low-density a-InGaZnO₄ (ρ = 5.53 g/cm³), H atom (of a hydroxyl; nearest O at 0.974 and 2.03 Å; its O has Ga at 1.93 Å (which has 4 O), In at 2.22 Å (5 O)) at interstitial H (charge -1; as a hydroxyl; nearest metals In at 2.6 Å, Ga at 2.6 Å, Ga at 3.1 Å, In at 3.3 Å and Ga at 3.4 Å); LAK on r2SCAN geometries (remark: such values missed their lab check, which had only other elements; a learned potential made the glass; metals trap two of the electrons, and in HSE06 such forms are almost never as stable as charge +1); C_Q (e²qQ/h) of ²H: 0.272 MHz; electric-field-gradient (EFG) asymmetry η: 0.08
amorphous Ga-Zn-O with Ga:Zn = 5:1, H atom (neighbours Ga at 1.56 Å (which has 4 O); nearest O at 2.55 and 2.58 Å) at interstitial H (charge -1; as H on metal; nearest metals Ga at 1.6 Å, Ga at 2.5 Å, Ga at 2.8 Å, Ga at 3.0 Å and Ga at 3.3 Å); LAK on r2SCAN geometries (remark: such values missed their lab check, which had only other elements; a learned potential made the glass; usually not the lowest form at this charge); C_Q (e²qQ/h) of ²H: 0.075 MHz; electric-field-gradient (EFG) asymmetry η: 0.09
amorphous 2:1:1 indium-gallium-zinc oxide, H atom (neighbours Zn at 1.76 Å (which has 2 O), In at 1.98 Å (5 O); nearest O at 2.57 and 2.75 Å) at an O vacancy holding one H (charge -1; as H on metal; the missing O was bonded to 2 In and 2 Zn; nearest metals Zn at 1.5 Å, In at 2.1 Å, In at 2.2 Å, Zn at 2.4 Å and In at 3.4 Å); LAK on r2SCAN geometries (remark: such values missed their lab check, which had only other elements; a learned potential made the glass; it may ionize in a larger cell; metals trap two of the electrons, and in HSE06 such forms are almost never as stable as charge +1); C_Q (e²qQ/h) of ²H: -0.032 MHz; electric-field-gradient (EFG) asymmetry η: 0.83
amorphous 1:1:4 indium-gallium-zinc oxide, H atom (neighbours Ga at 1.56 Å (which has 3 O); nearest O at 2.71 and 2.82 Å) at an O vacancy holding one H (charge -1; as H on metal; the missing O was bonded to 1 Ga and 3 Zn; nearest metals Ga at 1.7 Å, Zn at 2.0 Å, Zn at 2.5 Å, Zn at 2.6 Å and Zn at 3.3 Å); LAK on r2SCAN geometries (remark: such values missed their lab check, which had only other elements; a learned potential made the glass; it may ionize in a larger cell; metals trap two of the electrons, and in HSE06 such forms are almost never as stable as charge +1; includes a lasting rearrangement of the glass); C_Q (e²qQ/h) of ²H: 0.080 MHz; electric-field-gradient (EFG) asymmetry η: 0.09